Simulation summary

Within HSE, B₃ON₂F (space group P2₁) is found to have a calculated direct band gap of 6.28 eV.
WSn₃O₆ (space group C2/m) was studied in HSE, where its calculated direct band gap equals 3.25 eV, its density equals 6.05 g/cm³ and its decomposition energy ΔEd (compound minus competing phases) equals 60 meV atom⁻¹.
Within HSE, CsCl-type AgF is found to have a calculated direct band gap of 2.28 eV. Experiment gives AgF (Fm-3m) a smallest direct gap of 4.63 eV (single crystal, direct transition at zone centre).
Within HSE, In₂ZnNaKO₅ (space group P3m1) is found to have a calculated direct band gap of 3.00 eV.